| Crystal | System | Theory | Remark | Result |
|---|---|---|---|---|
| V_Ga + H near the Si3N4/Al0.25Ga0.75N interface (polar faces) | interface 1: metal-face Al0.25Ga0.75N(0001)/Si3N4, 3.2 Å into Al0.25Ga0.75N | HISS | one site in one model; not checked against measurements | final-minus-initial energy of the passivation reaction, exchanging atoms with molecular H2, at EF = Ev + Eg/2 of Al0.25Ga0.75N -2.77 eV |
| O dangling bond (backed by one Si) with added H near the interface of SiO2 on Si(110) (model 2) | distance from interface 2 into the amorphous SiO2: 3.6 Å | HSE06 | one site in one model; a lower structure may be missing; this method missed its lab check | passivation reaction energy referenced to molecular H2 (EF at Si mid-gap, negative = exothermic) -2.34 eV |
| a Si vacancy with added 2 H near the interface of Si4O5N2 on Si(001) | 3.4 Å into the Si from interface 1 | r²SCAN | one site in one model; a nearby site is lower; a lower state of another sort isn't counted; a broken-symmetry spin state; not checked against measurements | passivation reaction energy referenced to molecular H2 (EF at Si mid-gap, negative = exothermic) -1.84 eV |
| near-interfacial P_Ge defect with H incorporated in GeO2-on-Ge(001) | 3.6 angstroms inside the germanium from interface 1 | r²SCAN | one site in one model; not checked against measurements | passivation reaction energy referenced to molecular H2 (EF at Ge mid-gap, negative = exothermic) 0.60 eV |
| complex of added H and an O dangling bond (two Hf nearest neighbors) in the vicinity of the a-HfO2/single-layer MoS2 interface | distance from interface 1 into the amorphous HfO2: 1.2 Å | r2SCAN+rVV10 | one site in one model; a lower structure may be missing; not checked against measurements | energy of the passivation reaction with H2 molecules as the atom reservoir, Fermi level at the mid-gap of monolayer MoS2, exothermic < 0 -1.93 eV |
| defect complex of C_O and H near the interface of amorphous SiO2 on amorphous InGaZnO4 | distance from interface 2 into the amorphous InGaZnO4: 6.7 Å | HSE06 | one site in one model; includes a wider rearrangement of the stack; an unsure charge correction; its depth differs with its charge; the passivant doesn't stay bonded at the defect; a nearby site is lower; a lower state of another sort isn't counted; not checked against measurements | ΔE_pass relative to H2 molecules, EF at mid-gap of a-InGaZnO4 (negative = exothermic) -1.71 eV |
| a Si vacancy with added 4 H near the interface of HfO2/SiO2 on Si(001) | 3.0 Å into the Si from interface 1, the upper (001) face of Si against SiO2 | HISS | one site in one model; a nearby site is lower; a lower state of another sort isn't counted; not checked against measurements | passivation reaction energy referenced to molecular H2 (EF at Si mid-gap, negative = exothermic) -4.05 eV |
| an O vacancy with added H near the interface of Al2O3 on As-terminated In0.5Ga0.5As(001) | 5.2 Å into the amorphous Al2O3 from interface 1, the upper As-terminated (001) face of In0.5Ga0.5As against Al2O3 | HSE06 | one site in one model; a lower structure may be missing; not checked against measurements | final-minus-initial energy of the passivation reaction, exchanging atoms with molecular H2, at EF = Ev + Eg/2 of In0.5Ga0.5As -0.44 eV |
| an N vacancy with added 2 H near the interface of Al2O3 on Al0.25Ga0.75N(0001) | 1.5 Å into the Al0.25Ga0.75N from interface 1, the Ga face, (0001), of Al0.25Ga0.75N against Al2O3 | r²SCAN | one site in one model; the defect moves or rebonds away from this site; its depth differs with its charge; not checked against measurements | final-minus-initial energy of the passivation reaction, exchanging atoms with molecular H2, at EF = Ev + Eg/2 of Al0.25Ga0.75N 0.87 eV |
| V_O + H near the Al2O3/GaN(0001) interface | Al2O3/GaN interface #1 (Ga-polar, (0001)), 2.7 Å on the amorphous Al2O3 side | HISS | one site in one model; includes a wider rearrangement of the stack; a lower structure may be missing; the passivant doesn't stay bonded at the defect; its depth differs with its charge; not checked against measurements | final-minus-initial energy of the passivation reaction, exchanging atoms with molecular H2, at EF = Ev + Eg/2 of GaN 0.48 eV |
| defect complex of N_O and H near the interface of amorphous Al2O3 on amorphous InGaZn4O7 | distance from interface 1 into the amorphous InGaZn4O7: 2.2 Å | HSE06 | one site in one model; includes a wider rearrangement of the stack; the passivant doesn't stay bonded at the defect; its depth differs with its charge; not checked against measurements | ΔE_pass relative to H2 molecules, EF at mid-gap of a-InGaZn4O7 (negative = exothermic) -1.45 eV |
| W on Ga's site with added H near the interface of amorphous Al2O3 on β-Ga2O3(-201) | depth 2.3 Å in β-Ga2O3 (from interface 1) | HISS | one site in one model; the passivant doesn't stay bonded at the defect; its depth differs with its charge; not checked against measurements | passivation reaction energy (negative if exothermic) exchanging atoms with H2 molecules (Fermi level at mid-gap of β-Ga2O3) -1.07 eV |